Computed values

formula, system, functional, result
rhombohedral perovskite LaAlO3, Re_Al, DFT-r2SCAN, minimum Re–O interatomic distance in charge state +4 1.87 Å; Re dopant offset from the lattice site at q = +4 0.00 Å; minimum Re–O interatomic distance in charge state +3 1.88 Å; Re dopant offset from the lattice site at q = +3 0.00 Å; minimum Re–O interatomic distance in charge state +2 1.93 Å; Re dopant offset from the lattice site at q = +2 0.00 Å
trigonal LiNbO3, Re_Li, DFT-HSE06, minimum Re–O interatomic distance in charge state +6 1.78 Å; Re dopant offset from the lattice site at q = +6 0.14 Å; minimum Re–O interatomic distance in charge state +5 1.76 Å; Re dopant offset from the lattice site at q = +5 0.16 Å; minimum Re–O interatomic distance in charge state +4 1.86 Å; Re dopant offset from the lattice site at q = +4 0.18 Å